Calculated properties

| compound | space group | system | functional | remark | result |
|---|---|---|---|---|---|
| UCuSn | P6_3/mmc | +3% equibiaxial strain in (0001), other strain components zero | DFT-HSE06 | - | density of states within about 0.2 eV of the Fermi energy 0.513 states/eV per atom; degree of spin polarisation around E_F 5.83 %; largest atomic spin magnetic moment 2.425 μB |
| copper iron disulfide | P-4m2 | - | DFT (LDA) | doubtful | density of states within about 0.2 eV of the Fermi energy 0.855 states/eV per atom; average Fermi velocity 3.350 10⁵ m/s |
| AgPd2Sn4 | R-3m | - | DFT-PBEsol | doubtful | density of states within about 0.2 eV of the Fermi energy 0.349 states/eV per atom |
| Ba4PtSI2 | P2/m | - | DFT-r2SCAN | - | density of states within about 0.2 eV of the Fermi energy 0.655 states/eV per atom |
| A15 Zr3Au | - | -3% equibiaxial strain in (110), other strain components zero | DFT-PBEsol | - | density of states within about 0.2 eV of the Fermi energy 1.030 states/eV per atom; strain-induced change in total energy 36.19 meV per atom; mean in-plane stress (negative in compression) -10.30 GPa |
| NbMo2Se2Te4 | P3m1 | - | rVV10 | - | density of states within about 0.2 eV of the Fermi energy 0.568 states/eV per atom |
| ZrMoSnS6 | Cm | - | OFR2 | doubtful | density of states within about 0.2 eV of the Fermi energy 0.411 states/eV per atom |
| CaZn2As2 | P4/nmm | on the lattice of CaCu2As2 | DFT-PBEsol | doubtful | density of states within about 0.2 eV of the Fermi energy 0.562 states/eV per atom |
| strontium digallide | P6/mmm | - | PBEsol+D3(BJ) | - | density of states within about 0.2 eV of the Fermi energy 0.467 states/eV per atom; average Fermi velocity 5.333 10⁵ m/s |
| Sc3InO | Pm-3m | - | DFT-r2SCAN | - | density of states within about 0.2 eV of the Fermi energy 0.661 states/eV per atom |
| NiAs-type aluminium arsenide | P6_3/mmc | -1% (0001) biaxial strain | DFT (LDA) | - | density of states within about 0.2 eV of the Fermi energy 0.217 states/eV per atom; average Fermi velocity 6.427 10⁵ m/s; strain-induced change in total energy 1.396 meV per atom; mean in-plane stress (negative in compression) -1.573 GPa |
| C15 ScIr2 | Fd-3m | - | DFT-r2SCAN | - | density of states within about 0.2 eV of the Fermi energy 0.692 states/eV per atom; shear modulus (VRH average) 106.3 GPa; Hill-averaged Young's modulus 277.5 GPa; C11 340.9 GPa; C12 184.8 GPa; C44 130.8 GPa |
| AuVS2 | R-3m | at 5 gigapascals | WC | - | density of states within about 0.2 eV of the Fermi energy 0.413 states/eV per atom; average Fermi velocity 3.902 10⁵ m/s |
| SrZnIn3 | I4mm | - | DFT-r2SCAN | - | density of states within about 0.2 eV of the Fermi energy 0.239 states/eV per atom |
| Pd2Sn | P6_3/mmc | - | DFT (LDA) | - | density of states within about 0.2 eV of the Fermi energy 0.429 states/eV per atom |
| Mg2Ni2Ga3 | C2/m | in the Mg2Ir2Ga3 lattice | DFT-r2SCAN | - | density of states within about 0.2 eV of the Fermi energy 0.330 states/eV per atom |